formula	case	functional	remark	Fermi contact hyperfine coupling a_iso of ¹⁷O [MHz]	¹⁷O dipolar hyperfine coupling T (A∥ = a_iso + 2T) [MHz]	e²qQ/h for ¹⁷O [MHz]	electric field gradient asymmetry parameter	net unpaired spin inside the atomic Voronoi polyhedron [electrons]	p-orbital spin population in the atom's PAW sphere [electrons]
antiferrodistortive SrTiO3	Os atom occupying a Ti lattice site (OsTi), charge -1, spin 1/2, about C4h symmetry, nucleus: O with 1 Ti at 1.90 Å, 1 Os at 1.99 Å and 2 Sr at 2.70 Å, 1.99 Å from the atom with the most spin, mean of 4 alike	HSE	some of the distortion may be the host's own	-0.90	-6.76	-3.13	0.19	0.058	0.032